First-principles data

| Crystal | Symmetry | Method | Result |
|---|---|---|---|
| Sc(OH)Br₂·5H₂O | P1̄, No. 2 | r²SCAN+rVV10 | mean Bader charge (Sc) 2.21 e; mean Bader charge (O) -1.25 e; mean Bader charge (H) 0.61 e; mean Bader charge (Br) -0.71 e |
| Cs3K2ScF9 | P-3m1 | DFT-r2SCAN | mean Bader charge (Cs) 0.93 e; mean Bader charge (K) 0.88 e; mean Bader charge (Sc) 2.23 e; mean Bader charge (F) -0.75 e |
| Ba₂WO₃F₄ | Cc, No. 9 | DFT-r2SCAN | mean Bader charge (Ba) 1.73 e; mean Bader charge (W) 3.14 e; mean Bader charge (O) -1.10 e; mean Bader charge (F) -0.82 e |
| Mg₂In₈Sn | P4/mmm, No. 123 | DFT-r2SCAN | mean Bader charge (Mg) 1.44 e; mean Bader charge (In) -0.34 e; mean Bader charge (Sn) -0.14 e |
| Nb₅VMn₄ | P4/mmm, No. 123 | DFT-r2SCAN | mean Bader charge (Nb) 0.56 e; mean Bader charge (V) 0.19 e; mean Bader charge (Mn) -0.74 e |
| Rb₂MnZr₃S₈ | R3m, No. 160 | r²SCAN+rVV10 | mean Bader charge (Rb) 0.85 e; mean Bader charge (Mn) 1.29 e; mean Bader charge (Zr) 2.21 e; mean Bader charge (S) -1.20 e |
| YIn2GeTe4 | P2/m | r²SCAN+rVV10 | mean Bader charge (Y) 1.79 e; mean Bader charge (In) 0.62 e; mean Bader charge (Ge) 0.45 e; mean Bader charge (Te) -0.87 e |
| Ag₂Se | Cmcm, No. 63 | DFT-r2SCAN | mean Bader charge (Ag) 0.28 e; mean Bader charge (Se) -0.55 e |
| AgAu5Sn | C2/c | DFT-r2SCAN | mean Bader charge (Ag) 0.29 e; mean Bader charge (Au) -0.24 e; mean Bader charge (Sn) 0.89 e |
| Fe2TiO5 | Cmc21 | r²SCAN+U | mean Bader charge (Fe) 1.93 e; mean Bader charge (Ti) 2.39 e; mean Bader charge (O) -1.25 e |
| AgCrTiS4 | P1 | DFT-r2SCAN | mean Bader charge (Ag) 0.53 e; mean Bader charge (Cr) 1.40 e; mean Bader charge (Ti) 1.86 e; mean Bader charge (S) -0.95 e |
| C14H22O4 | P21 | r²SCAN+rVV10 | mean Bader charge (C) 0.28 e; mean Bader charge (H) 0.02 e; mean Bader charge (O) -1.11 e |